Calculated properties

* Pb$_3$CdTe$_4$ in Cmmm: GGA-PBEsol Hill shear modulus 21.32 GPa, Young's modulus E in the Hill approximation 55.56 GPa, ν$_H$ 0.303, longitudinal sound velocity v$_l$ (polycrystalline) 3.046 km/s, S-wave velocity of the polycrystalline material 1.619 km/s, θ$_D$ from the mean sound velocity 170.1 K
* Li$_2$Ca$_2$SbBi in P$\bar{6}$m2: SG4 Hill shear modulus 30.22 GPa, Young's modulus E in the Hill approximation 71.20 GPa, elastic stiffness coefficient c$_{11}$ 88.47 GPa, elastic stiffness coefficient c$_{12}$ 18.11 GPa, elastic stiffness coefficient c$_{13}$ 20.86 GPa, elastic stiffness coefficient c$_{33}$ 47.39 GPa
* ScTiNi$_4$ in F$\bar{4}$3m: MACE-MPA-0 (machine-learned potential) Hill shear modulus 67.87 GPa, Young's modulus E in the Hill approximation 179.6 GPa, elastic stiffness coefficient c$_{11}$ 235.6 GPa, elastic stiffness coefficient c$_{12}$ 136.5 GPa, elastic stiffness coefficient c$_{44}$ 83.78 GPa, ν$_H$ 0.323
* Cd2Mg5S7 in R3m: MACE-MPA-0+D3(BJ) (machine-learned potential) Hill shear modulus 16.91 GPa, Young's modulus E in the Hill approximation 46.34 GPa, elastic stiffness coefficient c$_{11}$ 89.13 GPa, elastic stiffness coefficient c$_{12}$ 48.53 GPa, elastic stiffness coefficient c$_{13}$ 41.61 GPa, elastic stiffness coefficient c$_{33}$ 92.83 GPa
* In$_5$N$_2$PAs$_2$ in R3m: PET-OMAD-S (machine-learned potential) Hill shear modulus 25.59 GPa, Young's modulus E in the Hill approximation 68.64 GPa, elastic stiffness coefficient c$_{11}$ 105.9 GPa, elastic stiffness coefficient c$_{12}$ 52.64 GPa, elastic stiffness coefficient c$_{13}$ 47.89 GPa, elastic stiffness coefficient c$_{33}$ 142.7 GPa
* CdHgZnSe$_3$ in Imm2: Stillinger-Weber (force field) Hill shear modulus 25.10 GPa, Young's modulus E in the Hill approximation 65.62 GPa, ν$_H$ 0.307, longitudinal sound velocity v$_l$ (polycrystalline) 3.715 km/s, S-wave velocity of the polycrystalline material 1.961 km/s, θ$_D$ from the mean sound velocity 220.1 K
* Au$_2$AlAsS$_4$ in P1: r²SCAN (remark: doubtful: it relaxed to a cell whose proportions differ from the given one's by over 8%) Hill shear modulus 9.50 GPa, Young's modulus E in the Hill approximation 24.66 GPa, ω$_{max}$(Γ) of the simulation cell 488.7 1/cm, ν$_H$ 0.299, longitudinal sound velocity v$_l$ (polycrystalline) 2.526 km/s, S-wave velocity of the polycrystalline material 1.353 km/s
* LuWN$_3$ in P2$_1$/m: PET-MAD-S 1.6 (machine-learned potential) Hill shear modulus 39.84 GPa, Young's modulus E in the Hill approximation 99.85 GPa, ν$_H$ 0.253, longitudinal sound velocity v$_l$ (polycrystalline) 3.638 km/s, S-wave velocity of the polycrystalline material 2.092 km/s, θ$_D$ from the mean sound velocity 282.9 K
* TiZrSn$_2$As$_2$ in P4mm: PET-MAD-S 1.6 (machine-learned potential) Hill shear modulus 32.72 GPa, Young's modulus E in the Hill approximation 88.65 GPa, elastic stiffness coefficient c$_{11}$ 168.4 GPa, elastic stiffness coefficient c$_{12}$ 96.94 GPa, elastic stiffness coefficient c$_{13}$ 56.51 GPa, elastic stiffness coefficient c$_{33}$ 163.5 GPa
* Fr2RbK3H6 in Cm: GGA-PBEsol Hill shear modulus 9.10 GPa, Young's modulus E in the Hill approximation 21.90 GPa, ω$_{max}$(Γ) of the simulation cell 745.8 1/cm, ΔE$_{mix}$ vs. P$\bar{3}$m1 FrK$_2$H$_3$ and P$\bar{3}$m1 FrRb$_2$H$_3$ 1.527 meV per atom, ν$_H$ 0.203, longitudinal sound velocity v$_l$ (polycrystalline) 2.644 km/s
* CoNi$_2$IrAl$_4$ in Pmmm: SevenNet-l3i5 (machine-learned potential) Hill shear modulus 56.85 GPa, Young's modulus E in the Hill approximation 154.4 GPa, ν$_H$ 0.358, longitudinal sound velocity v$_l$ (polycrystalline) 5.707 km/s, S-wave velocity of the polycrystalline material 2.681 km/s, θ$_D$ from the mean sound velocity 387.1 K
* In$_2$AlGaTe$_4$ in I$\bar{4}$2m: MACE-MPA-0 (machine-learned potential) Hill shear modulus 8.19 GPa, Young's modulus E in the Hill approximation 20.66 GPa, ν$_H$ 0.261, longitudinal sound velocity v$_l$ (polycrystalline) 2.192 km/s, S-wave velocity of the polycrystalline material 1.247 km/s, θ$_D$ from the mean sound velocity 128.7 K
* NiAlCu$_2$ in I$\bar{4}$m2: EAM (force field) Hill shear modulus 21.95 GPa, Young's modulus E in the Hill approximation 60.02 GPa, elastic stiffness coefficient c$_{11}$ 90.29 GPa, elastic stiffness coefficient c$_{12}$ 56.77 GPa, elastic stiffness coefficient c$_{13}$ 78.42 GPa, elastic stiffness coefficient c$_{33}$ 100.9 GPa
* Hg5ZnS2Te4 in P3m1: GGA-PBEsol Hill shear modulus 14.75 GPa, Young's modulus E in the Hill approximation 40.04 GPa, elastic stiffness coefficient c$_{11}$ 69.73 GPa, elastic stiffness coefficient c$_{12}$ 35.05 GPa, elastic stiffness coefficient c$_{13}$ 32.60 GPa, elastic stiffness coefficient c$_{33}$ 81.82 GPa
* VNb$_3$C$_2$N$_2$ in P4/mmm: PET-OMat-S (machine-learned potential) Hill shear modulus 141.8 GPa, Young's modulus E in the Hill approximation 365.0 GPa, elastic stiffness coefficient c$_{11}$ 589.9 GPa, elastic stiffness coefficient c$_{12}$ 142.4 GPa, elastic stiffness coefficient c$_{13}$ 129.5 GPa, elastic stiffness coefficient c$_{33}$ 586.0 GPa
* ordered Hf$_{0.5}$Ti$_{0.5}$Mn$_2$ in F$\bar{4}$3m: PET-OMat-S (machine-learned potential) Hill shear modulus 43.97 GPa, Young's modulus E in the Hill approximation 121.6 GPa, elastic stiffness coefficient c$_{11}$ 222.7 GPa, elastic stiffness coefficient c$_{12}$ 148.3 GPa, elastic stiffness coefficient c$_{44}$ 49.18 GPa, ν$_H$ 0.383
* ordered SiSe$_{0.5}$S$_{1.5}$ in C2: PET-OMAD-S+D3(BJ) (machine-learned potential) Hill shear modulus 20.50 GPa, Young's modulus E in the Hill approximation 50.08 GPa, ω$_{max}$(Γ) of the simulation cell 540.1 1/cm, ΔE$_{mix}$ vs. I$\bar{4}$2d SiS$_2$ and I$\bar{4}$2d SiSe$_2$ 5.955 meV per atom, ν$_H$ 0.221, longitudinal sound velocity v$_l$ (polycrystalline) 4.341 km/s
* NaAgTe in F$\bar{4}$3m: SevenNet-0 (machine-learned potential) Hill shear modulus 9.98 GPa, Young's modulus E in the Hill approximation 27.07 GPa, elastic stiffness coefficient c$_{11}$ 45.30 GPa, elastic stiffness coefficient c$_{12}$ 24.48 GPa, elastic stiffness coefficient c$_{44}$ 9.70 GPa, ν$_H$ 0.356
* Sb$_3$AsO$_4$F$_4$ in P1: SevenNet-0+D3(BJ) (machine-learned potential) Hill shear modulus 10.71 GPa, Young's modulus E in the Hill approximation 26.78 GPa, ν$_H$ 0.250
* CuCdInS$_3$ in Cm: PET-OMAD-S (machine-learned potential) Hill shear modulus 21.04 GPa, Young's modulus E in the Hill approximation 57.15 GPa, ν$_H$ 0.358, longitudinal sound velocity v$_l$ (polycrystalline) 4.425 km/s, S-wave velocity of the polycrystalline material 2.079 km/s, θ$_D$ from the mean sound velocity 248.6 K
* Ba$_2$SrCu$_3$O$_6$ in C2/m: MACE-MPA-0 (machine-learned potential) Hill shear modulus 56.47 GPa, Young's modulus E in the Hill approximation 142.6 GPa, ω$_{max}$(Γ) of the simulation cell 429.2 1/cm, ΔE$_{mix}$ vs. P4/mmm SrCuO$_2$ and P4/mmm BaCuO$_2$ 10.96 meV per atom, ν$_H$ 0.263, longitudinal sound velocity v$_l$ (polycrystalline) 5.409 km/s
* La3Sn in Pm-3m: PET-OMAD-S (machine-learned potential) Hill shear modulus 20.70 GPa, Young's modulus E in the Hill approximation 54.15 GPa, elastic stiffness coefficient c$_{11}$ 67.55 GPa, elastic stiffness coefficient c$_{12}$ 36.65 GPa, elastic stiffness coefficient c$_{44}$ 25.19 GPa, ω$_{max}$(Γ) of the simulation cell 109.0 1/cm
* MgSc$_2$HfN$_4$ in P2/m: PET-OMAD-S (machine-learned potential) Hill shear modulus 161.0 GPa, Young's modulus E in the Hill approximation 379.8 GPa, ν$_H$ 0.179, longitudinal sound velocity v$_l$ (polycrystalline) 7.932 km/s, S-wave velocity of the polycrystalline material 4.958 km/s, θ$_D$ from the mean sound velocity 730.0 K
* TiTa$_4$Mo in C2/m: EAM (force field) Hill shear modulus 68.09 GPa, Young's modulus E in the Hill approximation 181.4 GPa, ν$_H$ 0.332, longitudinal sound velocity v$_l$ (polycrystalline) 4.448 km/s, S-wave velocity of the polycrystalline material 2.229 km/s, θ$_D$ from the mean sound velocity 286.6 K
* PbCdSnSe$_3$ in P3m1: PET-OMAD-S (machine-learned potential) Hill shear modulus 22.96 GPa, Young's modulus E in the Hill approximation 60.47 GPa, elastic stiffness coefficient c$_{11}$ 81.83 GPa, elastic stiffness coefficient c$_{12}$ 39.58 GPa, elastic stiffness coefficient c$_{13}$ 43.19 GPa, elastic stiffness coefficient c$_{33}$ 79.96 GPa
* MgCdZn$_2$Te$_2$S$_2$ in P2: PET-OMAD-S (machine-learned potential) Hill shear modulus 19.44 GPa, Young's modulus E in the Hill approximation 51.79 GPa, ω$_{max}$(Γ) of the simulation cell 320.2 1/cm, ΔE$_{mix}$ vs. P$\bar{4}$2m MgCdZn$_2$S$_4$ and P$\bar{4}$2m MgCdZn$_2$Te$_4$ 46.58 meV per atom, ν$_H$ 0.332, longitudinal sound velocity v$_l$ (polycrystalline) 4.037 km/s
* InBiTe$_2$ in R$\bar{3}$m: GAM Hill shear modulus 14.38 GPa, Young's modulus E in the Hill approximation 35.44 GPa, elastic stiffness coefficient c$_{11}$ 47.69 GPa, elastic stiffness coefficient c$_{12}$ 11.93 GPa, elastic stiffness coefficient c$_{13}$ 13.77 GPa, elastic stiffness coefficient c$_{33}$ 28.92 GPa
* AgInAt$_4$ in I$\bar{4}$: PET-MAD-S 1.6 (machine-learned potential) Hill shear modulus 4.28 GPa, Young's modulus E in the Hill approximation 11.24 GPa, elastic stiffness coefficient c$_{11}$ 13.79 GPa, elastic stiffness coefficient c$_{12}$ 5.20 GPa, elastic stiffness coefficient c$_{13}$ 10.41 GPa, elastic stiffness coefficient c$_{33}$ 15.74 GPa
* Hf$_3$S$_3$Se$_2$Te in R3: PET-OMAD-S+D3(BJ) (machine-learned potential) Hill shear modulus 30.37 GPa, Young's modulus E in the Hill approximation 73.29 GPa, elastic stiffness coefficient c$_{11}$ 113.2 GPa, elastic stiffness coefficient c$_{12}$ 21.73 GPa, elastic stiffness coefficient c$_{13}$ 15.63 GPa, elastic stiffness coefficient c$_{33}$ 60.32 GPa
* In$_6$PAs$_4$Sb in Pmm2: r²SCAN Hill shear modulus 27.73 GPa, Young's modulus E in the Hill approximation 71.38 GPa, ν$_H$ 0.287, Vickers hardness (empirical model) 4.187 GPa, longitudinal sound velocity v$_l$ (polycrystalline) 4.135 km/s, S-wave velocity of the polycrystalline material 2.259 km/s
* BeCd4SSe4 in Imm2: PET-OMat-S (machine-learned potential) Hill shear modulus 18.69 GPa, Young's modulus E in the Hill approximation 49.93 GPa, ν$_H$ 0.335, longitudinal sound velocity v$_l$ (polycrystalline) 3.845 km/s, S-wave velocity of the polycrystalline material 1.914 km/s, θ$_D$ from the mean sound velocity 215.1 K
* CrNi$_4$ in I4/m: PET-OMat-S (machine-learned potential) Hill shear modulus 104.1 GPa, Young's modulus E in the Hill approximation 267.4 GPa, elastic stiffness coefficient c$_{11}$ 323.6 GPa, elastic stiffness coefficient c$_{12}$ 135.3 GPa, elastic stiffness coefficient c$_{13}$ 164.6 GPa, elastic stiffness coefficient c$_{33}$ 282.9 GPa